Simulation summary

TiSnS4 (P2/m, #10)
functional: PBE+D3(BJ)
lattice constant a: 5.583 Å
lattice constant b: 3.524 Å
lattice constant c: 6.247 Å
density: 3.983 g/cm³
mean distance to the nearest neighbour: 2.467 Å
β of the conventional cell: 91.19 °

ordered CdTe0.5Se0.5 (C222, #21), neutral cadmium on the tellurium site (Cd_Te), biaxial ε_∥ = -3.6% in (110) ({100} in cubic indices), 32 atoms/cell
functional: PBEsol
mean outward shift of the defect site's first shell of neighbours: -0.153 Å
largest shift of a host atom: 0.839 Å

Ga4Al2N4SbP (Cm, #8)
functional: r2SCAN
theoretical band gap: 0.00 eV

ScInO3 (C2/m, #12)
functional: CHGNet 0.3.0+D3(BJ) (machine-learned potential)
volume: 12.8 Å³ per atom

hcp elemental cadmium, (0001) facet, film thickness 13.2 Å
functional: PBEsol+D3(BJ)
work function: 3.88 eV
experimental value: Cd (A3, P63/mmc): work function 4.1 eV

Mn3Fe3GaP (P-4m2, #115)
functional: SevenNet-l3i5 (machine-learned potential)
volume: 11.7 Å³ per atom

ordered In0.5Ga0.5Se (P63mc, #186), 2D sheet, 4 ML
functional: optB88-vdW
remark: doubtful
electron affinity: 5.25 eV

Sb2Te3 (Pnma), sheet, 1 layer
functional: LDA
cleavage energy: 0.25 J/m²